Calculated properties

compound & symmetry & theory & logarithmic volume derivative of the magnetic moment & bulk modulus of elasticity [GPa] \\
\hline
orthorhombic TiTa$_3$Nb$_2$ & Cmmm & r2SCAN & 7.74 & 169 \\
rhombohedral Zr$_2$Fe$_3$Ir & R-3m & r2SCAN & 1.06 & 164 \\
tetragonal VRu$_4$Si$_3$ & P4/mmm & r2SCAN & 0.80 & 277 \\
tetragonal CaPd$_2$O$_4$ & I4$_1$/a & r2SCAN & 3.50 & 107 \\
tetragonal HfTiMn$_2$ & P4/mmm & r2SCAN & 1.29 & 75.6 \\
rhombohedral BaSc(BO$_3$)$_2$ & R-3 & r2SCAN & 0.13 & 75.7 \\
tetragonal Zr$_5$NiZn$_4$ & P4/mmm & r2SCAN & 2.87 & 117 \\
monoclinic Sr$_6$Ge$_2$N & P2$_1$/c & r2SCAN & -0.04 & 25.2 \\
τ-boride V$_2$Co$_{21}$B$_6$ & - & r2SCAN & 1.92 & 234 \\
rhombohedral Sc$_4$CoPd$_2$Ag & R-3m & r2SCAN & 1.63 & 105 \\
Bi3IrO7 & Cmcm & r2SCAN & 3.74 & 150 \\
tetragonal CrMoO$_4$F & P4/nmm & r²SCAN+U & 0.15 & 108 \\
tetragonal Ca$_4$YMg$_5$ & P4/mmm & r2SCAN & -0.07 & 29.1 \\
tetragonal Ta$_3$Cr & P4/mmm & r2SCAN & 6.54 & 201 \\
tetragonal ZrTi$_2$ZnC & P4/mmm & r2SCAN & 6.12 & 148 \\
tetragonal MgCo$_2$IrC & P4/mmm & r2SCAN & 1.50 & 186 \\
cubic TiNbCrMn & F-43m & r2SCAN & 3.79 & 153 \\
CrFeIr6 & P4/mmm & r2SCAN & 1.73 & 305 \\
cubic HfMnZn$_4$ & F-43m & r2SCAN & 1.00 & 105 \\
monoclinic TiVW$_4$ & C2/m & r2SCAN & 31.3 & 236 \\
monoclinic Sr$_7$CaCo$_3$Fe$_5$O$_{24}$ & Cm & r²SCAN+U & 0.26 & 150 \\
tetragonal Ti$_2$Mn$_2$RuIrSi$_2$ & P-4m2 & r2SCAN & 2.12 & 250 \\
tetragonal Hf$_4$PdZn$_3$ & P4/mmm & r2SCAN & 2.38 & 132 \\
Mn2CrS6 & C2/m & r²SCAN+rVV10 & 0.37 & 35.8 \\